Computed values

At the PET-OMat-S (machine-learned potential) level, Pb6 S2 Se1 Te3 [C2/m, No. 12] shows an atomic volume of 31.6 Å³/atom. At the optPBE-vdW level, BrI [Cmcm] (-2% biaxial strain in the (001) plane) (remark: doubtful: it relaxed to a cell whose proportions differ from the given one's by over 8%) shows an atomic volume of 38.3 Å³/atom. According to r2SCAN, Fe3 Ru1 Ti4 [I4/mmm, No. 139] (-2.25% biaxial strain in the (001) plane) has an atomic volume of 12.8 Å³/atom. According to PBEsol, InGa6As7 [R3m] (-2.4% biaxial strain in the (0001) plane) has an atomic volume of 22.6 Å³/atom. At the GFN1-xTB (tight binding) level, Ga3AlP2As2 [Fmm2] (+1% biaxial strain in the (100) plane) shows an atomic volume of 23.0 Å³/atom. According to r²SCAN+D3(BJ), H2 Hf1 S2 [C2/m, No. 12] has an atomic volume of 18.9 Å³/atom. At the rVV10 level, Pt1 Se2 Te2 V1 [P-3m1, No. 164] shows an atomic volume of 24.3 Å³/atom. At the PBEsol level, Pb1 Si5 [Fmm2, No. 42] shows an atomic volume of 24.0 Å³/atom.